When Sr2Cu2CoO2Se2 in I4/mmm is calculated with r²SCAN+rVV10, the magnetic moment is 0.0 μB per atom.
We ran DFT-PBEsol on ErIrP in Pnma (remark: 4f moments left out) and found that its magnetic moment is 0.0 μB per atom.
When In2S3 in P61 is calculated with DFT-HSE06, the magnetic moment is 0.0 μB per atom.
We ran DFT-r2SCAN on Co4Pt in I4/m and found that its magnetic moment is 1.6 μB per atom.
We ran DFT-r2SCAN on La4YSi2B8 in P4/mbm and found that its magnetic moment is 0.0 μB per atom.
When WMo2O8 in P-3m1 is calculated with r²SCAN+rVV10, the magnetic moment is 0.0 μB per atom.
We ran DFT-r2SCAN on Y2Fe3Al in R-3m and found that its magnetic moment is 0.0 μB per atom.
We ran DFT-HSE06 on Pb8ThTi7O32 in Fmm2 and found that its magnetic moment is 0.0 μB per atom.
When BaAg2In2 in Pnma is calculated with DFT-r2SCAN, the magnetic moment is 0.0 μB per atom.
We ran r²SCAN+U+rVV10 on Cu2VO3(PO4) in Cc and found that its magnetic moment is 0.0 μB per atom.
We ran r²SCANh on Zn16TiGe8Si7N32 in P1 and found that its magnetic moment is 0.0 μB per atom.
When Ca7Ni12WO32 in P1 is calculated with r²SCAN+U (remark: the magnetic order is undecided), the magnetic moment is 0.1 μB per atom.